Relaxed structures from a DFT study of Ir on Si's site at the perfect screw dislocation in Si (Fd-3m)

They can include metastable forms and reference structures, such as a clean host or a free molecule. Learned potentials proposed many of the starting structures, and made any amorphous part.

The defect in the dipole's cell (IrSi575, net moment 1 μB), relaxed in r2SCAN:
576
Lattice="20.3435 -18.8596 1.9249 19.8426 18.8596 -1.9245 0 0 15.3992" pbc="T T T"
Si 28.888 9.814 -0.958
Si 13.287 8.965 -0.685
Si 26.653 9.075 -0.734
Si 13.281 6.609 -0.622
Si 24.41 13.013 -0.576
Si 17.763 5.875 -0.458
Si 24.436 5.927 -0.53
Si 19.972 9.04 -0.491
Si 15.506 9.773 -0.549
Si 22.194 9.847 -0.534
Si 15.505 12.131 -0.517
Si 22.188 12.206 -0.484
Si 19.981 6.683 -0.448
Si 17.723 12.936 -0.443
Si 17.791 3.52 -0.318
Si 17.702 15.292 -0.313
Si 19.912 16.111 -0.293
Si 13.57 -0.455 0.048
Si 15.736 0.36 -0.029
Si 39.062 0.397 0.005
Si 19.85 18.465 -0.049
Si 5.596 0.444 0.08
Si 28.785 0.533 0.288
Si 24.649 -3.501 0.402
Si 13.504 -2.814 0.357
Si 5.487 2.789 0.359
Si 34.524 3.472 0.385
Si 26.87 -2.693 0.544
Si 32.306 2.648 0.509
Si 11.319 -3.703 0.641
Si 7.719 3.51 0.61
Si 11.306 -6.022 0.715
Si 7.713 5.885 0.708
Si 29.147 -6.67 0.845
Si 30.012 6.67 0.844
Si 29.149 -9.034 0.924
Si 30.019 9.028 0.919
Si 9.054 -6.686 1.041
Si 9.929 9.017 0.979
Si 9.928 6.653 1.055
Si 31.362 -5.902 1.19
Si 27.749 3.686 1.246
Si 27.761 6.005 1.17
Si 12.165 9.76 1.196
Si 25.543 9.851 1.239
Si 31.353 -3.526 1.284
Si 14.41 5.843 1.349
Si 25.543 12.217 1.3
Si 6.763 -2.662 1.377
Si 12.205 2.677 1.352
Si 16.632 6.645 1.442
Si 23.322 6.708 1.406
Si 16.626 9.002 1.393
Si 23.316 9.066 1.373
Si 18.846 9.808 1.434
Si 14.382 12.913 1.396
Si 4.543 -3.482 1.498
Si 33.585 -2.802 1.532
Si 25.565 2.795 1.531
Si 14.426 3.484 1.494
Si 21.103 5.903 1.484
Si 18.838 12.164 1.476
Si 21.055 12.972 1.464
Si 10.285 -0.55 1.602
Si 18.915 2.733 1.64
Si 21.126 3.546 1.617
Si 21.027 15.327 1.603
Si 33.475 -0.457 1.808
Si 25.5 0.436 1.842
Si 23.337 -0.381 1.92
Si 2.193 0.434 1.898
Si 12.405 0.352 1.883
Si 18.989 0.382 1.905
Si 35.699 0.362 1.908
Si 16.783 -0.436 1.954
Si 6.676 -0.337 2.027
Si 19.157 -16.108 2.174
Si 21.361 -15.273 2.184
Si 21.283 -3.539 2.212
Si 16.833 -2.791 2.183
Si 21.34 -12.898 2.313
Si 19.153 -9.094 2.296
Si 19.111 -6.717 2.31
Si 14.62 -3.592 2.287
Si 23.493 -2.722 2.26
Si 35.656 2.706 2.26
Si 4.362 3.58 2.285
Si 16.879 -12.218 2.362
Si 23.573 -12.139 2.413
Si 16.898 -9.862 2.395
Si 14.632 -5.947 2.415
Si 21.318 -5.891 2.356
Si 14.656 -13.025 2.458
Si 23.629 -9.786 2.487
Si 25.801 -6.625 2.525
Si 10.154 -2.774 2.509
Si 12.41 -9.092 2.618
Si 25.835 -8.977 2.611
Si 12.416 -6.744 2.627
Si 28.045 -3.493 2.588
Si 31.153 3.481 2.554
Si 28.036 -5.86 2.71
Si 8.814 2.868 2.657
Si 31.15 5.846 2.692
Si 28.803 0.561 2.809
Si 8.71 0.562 2.931
Si 28.89 9.828 2.898
Si 7.933 -5.867 3.033
Si 11.06 5.849 3.048
Si 32.511 -6.748 3.113
Si 28.905 2.867 3.085
Si 26.659 9.074 3.144
Si 7.945 -3.497 3.152
Si 30.252 -2.77 3.231
Si 11.062 3.482 3.185
Si 13.285 6.634 3.234
Si 26.659 6.717 3.156
Si 13.279 8.997 3.172
Si 24.436 5.932 3.329
Si 15.505 9.781 3.302
Si 22.19 9.84 3.313
Si 15.498 12.137 3.333
Si 24.406 13.004 3.262
Si 34.713 -3.59 3.45
Si 17.756 5.868 3.39
Si 19.976 6.677 3.398
Si 19.969 9.034 3.356
Si 22.185 12.198 3.362
Si 17.716 12.942 3.409
Si 3.392 -2.709 3.478
Si 15.565 2.695 3.476
Si 17.78 3.511 3.527
Si 24.454 3.577 3.455
Si 17.693 15.299 3.541
Si 36.925 -2.783 3.552
Si 22.244 2.766 3.564
Si 19.904 16.111 3.563
Si 26.769 -0.34 3.714
Si 3.238 -0.366 3.814
Si 36.874 -0.429 3.781
Si 15.607 0.351 3.828
Si 22.291 0.416 3.833
Si 39.081 0.389 3.831
Si 19.83 18.461 3.827
Si 13.381 -0.462 3.93
Si 20.102 -0.405 3.86
Si 5.406 0.44 3.899
Si 32.499 0.357 3.856
Si 22.49 -16.07 4.089
Si 18.03 -15.339 4.134
Si 17.959 -3.585 4.115
Si 20.165 -2.757 4.106
Si 30.381 -0.547 4.138
Si 17.983 -5.948 4.243
Si 24.64 -3.486 4.247
Si 13.491 -2.806 4.206
Si 5.472 2.798 4.212
Si 34.519 3.488 4.247
Si 18.007 -12.982 4.267
Si 24.691 -12.927 4.339
Si 20.228 -12.173 4.263
Si 20.235 -9.82 4.281
Si 15.769 -9.088 4.345
Si 15.76 -6.733 4.323
Si 22.445 -6.658 4.306
Si 13.537 -12.243 4.429
Si 22.456 -9.016 4.362
Si 24.667 -5.849 4.402
Si 26.859 -2.665 4.365
Si 32.297 2.681 4.388
Si 26.915 -12.148 4.513
Si 13.545 -9.891 4.49
Si 26.941 -9.794 4.546
Si 11.258 -3.528 4.456
Si 7.659 3.685 4.497
Si 11.265 -5.902 4.551
Si 7.672 6.004 4.576
Si 29.153 -6.685 4.701
Si 30.017 6.651 4.684
Si 29.161 -9.043 4.785
Si 9.942 9.024 4.838
Si 30.019 9.014 4.759
Si 9.049 -6.668 4.9
Si 9.925 6.666 4.902
Si 31.404 -6.021 5.025
Si 27.801 5.885 5.033
Si 31.415 -3.702 5.098
Si 27.81 3.51 5.131
Si 12.167 9.776 5.079
Si 25.526 9.875 5.085
Si 6.771 -2.695 5.197
Si 12.214 2.647 5.229
Si 14.41 5.83 5.197
Si 16.626 8.999 5.242
Si 23.309 9.068 5.224
Si 25.528 12.229 5.152
Si 4.548 -3.497 5.334
Si 14.434 3.466 5.348
Si 21.095 5.906 5.333
Si 16.632 6.64 5.292
Si 23.312 6.71 5.257
Si 18.848 9.806 5.282
Si 18.842 12.164 5.322
Si 14.383 12.914 5.256
Si 21.062 12.974 5.312
Si 33.599 -2.811 5.381
Si 25.578 2.786 5.382
Si 21.038 15.331 5.449
Si 8.69 0.532 5.453
Si 18.906 2.734 5.486
Si 21.117 3.551 5.464
Si 33.664 -0.452 5.69
Si 6.57 -0.371 5.732
Si 18.968 0.382 5.732
Si 25.689 0.442 5.66
Si 16.782 -0.444 5.753
Si 23.464 -0.374 5.762
Si 2.194 0.419 5.802
Si 35.828 0.362 5.766
Si 12.302 0.322 5.876
Si 19.165 -16.121 6.019
Si 21.375 -15.307 6.043
Si 16.83 -2.799 6.019
Si 14.617 -3.6 6.13
Si 21.291 -3.532 6.066
Si 23.507 -2.716 6.118
Si 35.675 2.703 6.103
Si 4.357 3.577 6.142
Si 21.354 -12.952 6.176
Si 16.883 -12.212 6.217
Si 19.104 -9.052 6.218
Si 19.098 -6.699 6.187
Si 21.317 -5.888 6.206
Si 14.661 -13.014 6.318
Si 23.573 -12.152 6.261
Si 16.882 -9.855 6.261
Si 23.57 -9.796 6.304
Si 14.634 -5.955 6.253
Si 12.409 -9.092 6.434
Si 25.798 -9.015 6.433
Si 12.41 -6.735 6.426
Si 25.79 -6.653 6.366
Si 28.01 -3.501 6.41
Si 8.821 2.754 6.364
Si 31.122 3.481 6.433
Si 10.163 -2.884 6.502
Si 28.014 -5.868 6.552
Si 31.133 5.85 6.55
Si 30.36 -0.579 6.659
Si 28.885 9.814 6.737
Si 10.267 -0.578 6.78
Si 7.916 -5.862 6.891
Si 30.258 -2.885 6.937
Si 11.043 5.844 6.891
Si 32.505 -6.728 7.012
Si 7.915 -3.496 7.031
Si 11.03 3.476 7.008
Si 26.649 6.726 6.957
Si 13.287 8.964 7.019
Si 26.651 9.075 6.963
Si 28.914 2.756 7.078
Si 13.28 6.608 7.078
Si 24.41 13.012 7.124
Si 17.763 5.874 7.242
Si 24.435 5.927 7.169
Si 19.972 9.04 7.209
Si 15.506 9.772 7.154
Si 22.193 9.846 7.165
Si 15.505 12.131 7.184
Si 22.187 12.205 7.216
Si 34.709 -3.592 7.306
Si 3.412 -2.716 7.323
Si 15.583 2.699 7.334
Si 24.448 3.572 7.3
Si 19.981 6.683 7.252
Si 17.722 12.935 7.257
Si 36.919 -2.783 7.413
Si 22.236 2.766 7.404
Si 17.791 3.519 7.382
Si 17.701 15.29 7.387
Si 19.912 16.108 7.408
Si 32.394 0.322 7.561
Si 22.287 0.412 7.636
Si 13.571 -0.456 7.747
Si 3.369 -0.371 7.678
Si 20.081 -0.406 7.686
Si 26.665 -0.372 7.708
Si 36.872 -0.433 7.68
Si 15.737 0.354 7.669
Si 39.061 0.387 7.706
Si 19.85 18.46 7.653
Si 5.595 0.443 7.78
Si 22.488 -16.088 7.957
Si 18.041 -15.337 7.979
Si 17.945 -3.571 7.97
Si 20.155 -2.756 7.953
Si 28.784 0.532 7.987
Si 18.012 -12.984 8.116
Si 20.23 -12.178 8.108
Si 17.967 -5.927 8.102
Si 24.645 -3.506 8.1
Si 13.505 -2.815 8.055
Si 5.484 2.788 8.06
Si 34.523 3.469 8.085
Si 24.688 -12.927 8.2
Si 20.225 -9.825 8.151
Si 15.752 -9.084 8.202
Si 22.444 -9.021 8.211
Si 15.747 -6.728 8.178
Si 22.438 -6.665 8.156
Si 24.661 -5.864 8.249
Si 26.866 -2.697 8.242
Si 32.305 2.647 8.209
Si 13.523 -12.232 8.282
Si 13.522 -9.867 8.34
Si 11.319 -3.704 8.34
Si 7.717 3.51 8.31
Si 26.904 -12.129 8.41
Si 26.908 -9.778 8.41
Si 11.307 -6.023 8.413
Si 7.709 5.885 8.409
Si 29.145 -6.671 8.546
Si 30.01 6.669 8.541
Si 29.145 -9.035 8.627
Si 30.012 9.028 8.613
Si 9.054 -6.687 8.739
Si 9.922 9.016 8.68
Si 9.925 6.651 8.755
Si 31.36 -5.902 8.89
Si 27.748 3.684 8.945
Si 27.759 6.004 8.869
Si 12.16 9.76 8.899
Si 25.543 9.851 8.938
Si 31.352 -3.527 8.984
Si 14.411 5.842 9.049
Si 25.543 12.215 8.999
Si 6.762 -2.663 9.077
Si 12.205 2.675 9.051
Si 16.633 6.644 9.142
Si 23.322 6.708 9.106
Si 16.628 9.001 9.094
Si 23.316 9.066 9.073
Si 18.847 9.807 9.134
Si 14.381 12.913 9.096
Si 4.543 -3.484 9.198
Si 33.583 -2.804 9.232
Si 25.563 2.793 9.23
Si 14.427 3.482 9.193
Si 21.103 5.903 9.184
Si 18.838 12.163 9.177
Si 21.056 12.971 9.165
Si 10.286 -0.551 9.301
Si 18.915 2.732 9.341
Si 21.126 3.546 9.318
Si 21.028 15.325 9.304
Si 33.472 -0.459 9.508
Si 25.498 0.434 9.542
Si 23.334 -0.384 9.62
Si 2.195 0.424 9.605
Si 12.406 0.351 9.582
Si 18.989 0.381 9.607
Si 35.697 0.359 9.607
Si 16.784 -0.439 9.655
Si 6.675 -0.338 9.727
Si 19.156 -16.121 9.875
Si 21.367 -15.304 9.897
Si 21.278 -3.544 9.912
Si 16.835 -2.794 9.886
Si 21.345 -12.951 10.028
Si 19.088 -6.706 10.037
Si 14.62 -3.592 9.986
Si 23.488 -2.726 9.959
Si 35.653 2.702 9.96
Si 4.359 3.578 9.986
Si 16.878 -12.223 10.065
Si 23.563 -12.147 10.113
Si 16.869 -9.865 10.112
Si 19.09 -9.06 10.079
Si 14.631 -5.946 10.114
Si 21.306 -5.898 10.055
Si 14.654 -13.027 10.157
Si 23.557 -9.79 10.16
Si 25.789 -6.63 10.222
Si 10.154 -2.775 10.208
Si 12.402 -9.092 10.309
Si 25.78 -8.985 10.29
Si 12.415 -6.744 10.325
Si 28.039 -3.498 10.288
Si 31.15 3.478 10.253
Si 28.027 -5.865 10.409
Si 8.813 2.868 10.357
Si 31.145 5.843 10.39
Si 28.801 0.558 10.509
Si 8.711 0.562 10.63
Si 28.889 9.828 10.596
Si 7.934 -5.867 10.732
Si 11.06 5.848 10.747
Si 32.509 -6.749 10.813
Si 28.903 2.864 10.784
Si 26.659 9.074 10.843
Si 7.946 -3.498 10.852
Si 30.247 -2.774 10.93
Si 11.062 3.482 10.884
Si 13.285 6.633 10.933
Si 26.659 6.716 10.856
Si 13.279 8.996 10.871
Si 24.436 5.931 11.028
Si 15.505 9.781 11.002
Si 22.191 9.839 11.013
Si 15.498 12.138 11.033
Si 24.408 13.002 10.963
Si 34.712 -3.59 11.15
Si 17.757 5.867 11.09
Si 19.976 6.677 11.098
Si 19.971 9.034 11.057
Si 22.186 12.197 11.063
Si 17.717 12.943 11.109
Si 3.393 -2.714 11.18
Si 15.565 2.695 11.175
Si 17.781 3.51 11.227
Si 24.453 3.576 11.155
Si 17.693 15.3 11.241
Si 36.925 -2.783 11.252
Si 22.244 2.765 11.264
Si 19.904 16.112 11.263
Si 26.767 -0.343 11.414
Si 3.24 -0.372 11.518
Si 36.874 -0.429 11.481
Si 15.607 0.352 11.528
Si 22.29 0.414 11.533
Si 39.081 0.389 11.531
Si 19.831 18.464 11.527
Si 13.381 -0.462 11.629
Si 20.101 -0.409 11.561
Si 5.407 0.439 11.599
Si 32.495 0.353 11.556
Si 22.49 -16.084 11.801
Si 18.027 -15.346 11.833
Si 17.954 -3.584 11.829
Si 20.163 -2.762 11.81
Si 30.377 -0.551 11.838
Si 24.635 -3.49 11.947
Si 13.49 -2.806 11.905
Si 5.472 2.797 11.911
Si 34.512 3.482 11.946
Si 18.002 -12.991 11.969
Si 24.683 -12.929 12.042
Si 20.223 -12.183 11.96
Si 20.207 -9.831 12.02
Si 15.728 -9.085 12.037
Si 15.752 -6.731 12.027
Si 22.434 -6.663 12.008
Si 17.976 -5.944 11.962
Si 13.531 -12.246 12.126
Si 22.428 -9.021 12.071
Si 24.657 -5.853 12.102
Si 26.854 -2.668 12.064
Si 32.292 2.676 12.088
Si 26.908 -12.149 12.213
Si 13.517 -9.893 12.188
Si 26.901 -9.795 12.233
Si 11.258 -3.528 12.155
Si 7.658 3.686 12.196
Si 11.265 -5.902 12.25
Si 7.671 6.005 12.274
Si 29.148 -6.686 12.399
Si 30.016 6.65 12.384
Si 29.135 -9.044 12.477
Si 9.933 9.025 12.529
Si 30.015 9.014 12.461
Si 9.049 -6.668 12.599
Si 9.924 6.667 12.599
Si 31.401 -6.023 12.723
Si 27.801 5.884 12.733
Si 31.412 -3.703 12.797
Si 27.809 3.508 12.831
Si 12.162 9.777 12.773
Si 25.529 9.874 12.787
Si 6.772 -2.695 12.897
Si 12.215 2.647 12.929
Si 14.41 5.83 12.896
Si 16.627 9 12.94
Si 23.311 9.068 12.924
Si 25.529 12.228 12.853
Si 4.55 -3.5 13.035
Si 14.434 3.467 13.047
Si 21.096 5.906 13.033
Si 16.632 6.64 12.991
Si 23.313 6.71 12.957
Si 18.849 9.806 12.981
Si 18.843 12.165 13.022
Si 14.384 12.915 12.955
Si 21.063 12.975 13.011
Si 33.598 -2.811 13.08
Si 25.577 2.784 13.081
Si 21.039 15.332 13.149
Si 8.691 0.532 13.152
Si 18.907 2.734 13.186
Si 21.117 3.551 13.164
Si 33.663 -0.452 13.389
Si 6.572 -0.371 13.431
Si 18.968 0.382 13.432
Si 25.687 0.439 13.36
Si 16.779 -0.439 13.456
Si 23.461 -0.379 13.462
Si 2.193 0.424 13.501
Si 35.829 0.365 13.465
Si 12.302 0.322 13.576
Si 19.163 -16.119 13.721
Si 21.37 -15.299 13.749
Si 16.825 -2.79 13.723
Si 14.614 -3.597 13.832
Si 21.287 -3.546 13.769
Si 23.503 -2.722 13.819
Si 35.673 2.707 13.802
Si 4.358 3.579 13.841
Si 21.342 -12.932 13.887
Si 16.866 -12.221 13.912
Si 16.825 -9.869 13.95
Si 19.093 -6.734 13.906
Si 21.308 -5.907 13.915
Si 14.648 -13.022 14.017
Si 23.568 -12.151 13.965
Si 23.542 -9.8 14.014
Si 19.043 -9.116 13.965
Si 14.63 -5.952 13.957
Si 12.402 -9.091 14.139
Si 25.781 -9.014 14.14
Si 12.406 -6.734 14.128
Si 25.786 -6.653 14.064
Si 28.008 -3.502 14.109
Si 8.822 2.754 14.063
Si 31.121 3.481 14.133
Si 10.164 -2.884 14.202
Si 28.012 -5.869 14.251
Si 31.132 5.85 14.251
Si 30.359 -0.58 14.359
Si 10.267 -0.578 14.48
Si 7.917 -5.862 14.591
Si 30.257 -2.886 14.636
Si 11.044 5.845 14.59
Si 32.505 -6.728 14.71
Si 7.916 -3.497 14.731
Si 11.031 3.477 14.706
Si 26.65 6.726 14.658
Si 28.914 2.757 14.778
Si 34.71 -3.59 15.005
Si 3.413 -2.714 15.022
Si 15.582 2.703 15.034
Si 24.449 3.571 14.999
Si 36.92 -2.779 15.112
Si 22.237 2.765 15.104
Si 32.394 0.323 15.261
Si 22.287 0.412 15.336
Si 3.37 -0.368 15.375
Si 20.082 -0.408 15.385
Si 26.666 -0.37 15.407
Si 36.874 -0.427 15.379
Si 22.487 -16.079 15.658
Si 18.041 -15.33 15.676
Si 17.944 -3.57 15.668
Si 20.155 -2.759 15.652
Si 18.008 -12.968 15.811
Si 20.201 -12.075 15.8
Ir 20.289 -9.77 15.806
Si 17.965 -5.927 15.8
Si 24.69 -12.926 15.899
Si 15.743 -9.086 15.905
Si 15.745 -6.729 15.879
Si 22.448 -6.662 15.862
Si 13.521 -12.232 15.983
Si 13.517 -9.867 16.045
Si 22.484 -9.023 15.988
Si 24.672 -5.859 15.951
Si 26.907 -12.128 16.11
Si 26.913 -9.777 16.107
